Calculated properties

| compound | space group | theory | result |
|---|---|---|---|
| Cl6Na2Ru | P2_1/c | r2SCAN meta-GGA | electron mass (at 6° from the normal to the ab plane) 18 m_e; electron mass (at 6° from a) 27 m_e |
| Sr2Ni3PtGe4 | P-4m2 | r2SCAN meta-GGA | bulk modulus 96 GPa |
| La6Pt2Ru | P2_1/c | r2SCAN meta-GGA | mean Bader charge (La) 0.98 e; mean Bader charge (Ru) -1.77 e; mean Bader charge (Pt) -2.06 e |
| C6H4ClOTl | I-4 | r²SCAN+rVV10 | calculated least direct gap with spin-orbit coupling 2.90 eV |
| Ba2Ge4InZn3 | P-4m2 | r2SCAN meta-GGA | interband ε2 (0.5 eV) 15; interband ε2 (0.75 eV) 12; interband ε2 (1 eV) 12; interband ε2 (1.25 eV) 15; interband ε2 (1.5 eV) 17; interband ε2 (2 eV) 22 |
| KNa2Zn2F7 | I4/mmm | r2SCAN meta-GGA | energy above hull 45 meV/atom; cohesive energy 3.79 eV/atom; density 3.66 g/cm³ |
| As2MgO7V | P2_1/c | r²SCAN+U | electron mass (along b) 7.2 m_e; electron mass (at 8° from c) 12 m_e |
| Sr2Zn3GaGe4 | P-4m2 | r2SCAN meta-GGA | mean Bader basin volume (Sr) 19.1 Å³; mean Bader basin volume (Zn) 16.9 Å³; mean Bader basin volume (Ga) 18.9 Å³; mean Bader basin volume (Ge) 24.6 Å³ |
| Sc5Pt3 | P63/mcm | r2SCAN meta-GGA | nearest neighbours (Sc–Pt) 2.77 Å; nearest neighbours (Sc–Sc) 2.79 Å |
| C11H13N5 | P-1 | r²SCAN+rVV10 shifted to the HSE06 gap | onset of direct absorption at 1 per μm 5.26 eV; calculated onset above band gap 0.03 eV; onset of direct absorption at 10 per μm 6.01 eV; direct absorption at 589 nm 0.00 per μm; efficiency of an ideal solar cell 0.5 μm thick by direct absorption 0.0 % |
| Ga3La2PdZn4 | P-4m2 | r2SCAN meta-GGA | volume 19.5 Å³ per atom |
| AgAl4Si3Sr2 | P-4m2 | r2SCAN meta-GGA | plasma frequency 4.28 eV; rms Fermi velocity 6.59 ×10⁵ m/s; resistivity times mean free path 20.8 ×10⁻¹⁶ Ω m²; lowest plasma frequency 1.34 eV; highest plasma frequency 5.15 eV; resistivity times mean free path along best axis 14.7 ×10⁻¹⁶ Ω m² |
| AuCuSc | I4mm | r2SCAN meta-GGA | bulk modulus 123 GPa |
| Ca4Ce3N8Np | R-3m | r2SCAN meta-GGA | electron density of states mass 13 m_e; effective density of conduction states at 300 K 1.2e+21 per cm³; distance to the next conduction band of its spin 0.01 eV; hole mass 21 m_e; hole density of states mass 11 m_e; effective density of valence states at 300 K 9.4e+20 per cm³ |
| CsCl-type IrZr | - | r2SCAN meta-GGA | absorption of a small sphere in water (400 to 700 nm) 18 μm²/μm³; absorption of a small sphere in water (700 to 1350 nm) 4.5 μm²/μm³ |
| Ag3Mg2Pd4 | C2/m | r2SCAN meta-GGA | mean Bader basin volume (Mg) 5.7 Å³; mean Bader basin volume (Pd) 19.7 Å³; mean Bader basin volume (Ag) 18.0 Å³ |